{"compound": "reaction MnOF₂(g) + e⁻ → MnOF⁺(g) + F⁻(g) + e⁻", "method": "ωB97M-V//ωB97X-D3(BJ)", "remark": "not checked against measurements; spin-contaminated", "Eth (thermochemical, 0 K) [eV]": 11.05}
{"compound": "sphalerite-structure GaN:In (41.7 at.% of cations)", "system": "stress-free, one quasi-random Ga28In20N48 cell", "method": "HSE06 on r²SCAN+rVV10 geometries", "remark": "this method missed its lab check", "computed energy band gap (counting any defect levels) [eV]": 1.71}
{"compound": "wurtzite AlN", "space_group": "No. 186", "system": "Oᵢ", "method": "DD-RSH-CAM", "remark": "a lower state may be missing; a charge may not be stable; this method missed its lab check", "(2+/+) charge transition level above the VBM [eV]": 0.25, "(2+/+) charge transition level below the CBM [eV]": 6.14}
{"compound": "Ag₈Ca₃", "space_group": "No. 229", "system": "r2SCAN structure", "method": "r²SCAN + Boltzmann transport with a constant relaxation time", "remark": "this method missed its lab check on Hall coefficients for a constant mean free path", "low-field ordinary Hall constant at 295 K (positive if hole-like) [×10⁻¹⁰ m³/C]": -4.07}
{"compound": "dissociation of adsorbed CH₃CCHC(CH₂)O into adsorbed CH₃CCHC(CH)O and H on Mo(321)", "method": "rev-vdW-DF2", "remark": "this method missed its lab check", "reaction barrier measured from the adsorbed reactant [eV]": 0.74}
{"compound": "TiCl₄ on Si₀.₅Ge₀.₅(100) with Si–OH and Ge–H on every dimer, arranged on alternate sides of the row", "system": "coverage 0.82 per nm², intact", "method": "ωB97M-V//r²SCAN+rVV10", "remark": "not checked against measurements; one random arrangement of the alloy", "adsorption energy (negative if bound) [eV]": -0.96}
{"compound": "diamond cubic Si", "system": "Clᵢ–As_Si, charge 0, atom: Cl with 1 Si at 2.06 Å, part of the defect", "method": "PBEsol ΔSCF on r²SCAN geometries", "remark": "such values missed their lab check, which had only other elements; one k-point can split like atoms by about 0.3 eV", "Cl 2p binding energy minus that of interstitial chlorine in charge state +1 [eV]": -1.46}
{"compound": "Nb,N-codoped polar orthorhombic HfO₂ (Pca2₁) with Nb on 12.5% of cation sites and N on 6.25% of anion sites", "system": "stress-free, one quasi-random Hf28Nb4O60N4 cell, single domain, axis 1 the long one and 3 along the polarization as counted from fluorite", "method": "r²SCAN+rVV10", "remark": "not checked against measurements", "C44 [GPa]": 95, "C55 [GPa]": 96, "C66 [GPa]": 139}
{"compound": "Ba₃Hg₁₀In", "space_group": "No. 71", "system": "r2SCAN structure, axes a < b < c", "method": "r²SCAN + Boltzmann transport with a constant relaxation time", "remark": "this method missed its lab check on Hall coefficients for a constant mean free path; a component's sign depends on the scattering that is assumed", "ordinary Hall coefficient for B ∥ a and ωcτ ≪ 1 at 295 K (RH < 0 for electrons) [×10⁻¹⁰ m³/C]": 3.09, "ordinary Hall coefficient R0 at 295 K in a weak field parallel to b (negative for electron-like carriers) [×10⁻¹⁰ m³/C]": -1.62, "weak-field ordinary Hall constant at 295 K for a c-axis field (positive if hole-like) [×10⁻¹⁰ m³/C]": -8.59, "ordinary RH at 295 K (low-field limit, directional average, negative if electron-like) [×10⁻¹⁰ m³/C]": -2.38}
{"compound": "amorphous indium gallium zinc oxide with an atomic ratio of In:Ga:Zn = 4:2:3", "system": "Zn atom (bonded to 5 O; 3.99 Å from the defect) at interstitial H (charge -1; as a hydroxyl; nearest metals Ga at 2.4 Å, Zn at 2.6 Å, Zn at 2.8 Å, In at 2.9 Å and Ga at 3.0 Å)", "method": "r²SCAN", "remark": "not checked against measurements; a learned potential made the glass; metals trap two of the electrons, and in HSE06 such forms are almost never as stable as charge +1; without the cell's charged background, about 0.2 eV higher per unit of positive charge; with the core hole its sign may differ", "Zn 1s BE shift (initial state only) vs. mean Zn BE of the defect-free film [eV]": -0.24, "initial-state ΔBE(Zn 1s) vs. the same atom without the defect [eV]": 0.03}
{"compound": "monoclinic O₂Zr", "system": "Oᵢ–Ti_Zr, charge +2, C1 symmetry, local vibrational mode: the only one", "method": "r²SCAN", "fractional contribution of the defect's oxygen atom to the kinetic energy of the mode": 0.49, "fraction of the mode's kinetic energy on one O atom 1.45 Å from the defect O atom": 0.28, "fraction of the mode's kinetic energy on one O atom 1.48 Å from the defect O atom": 0.20}
{"compound": "S-segregated Ir(111)/TiN(001) coincidence interface", "system": "one solute atom per 1.02 nm², matched at 16:11 surface cells, rotated by 4.3°, TiN strained by 3.6% and 0.3%", "method": "RPBE", "remark": "the same calculation in r2SCAN missed its lab check; an idealized interface, with no sites tried inside the TiN", "ΔW_sep per solute atom (Rice-Wang), solute on the Ir fracture surface, negative for embrittlement [eV]": -3.35}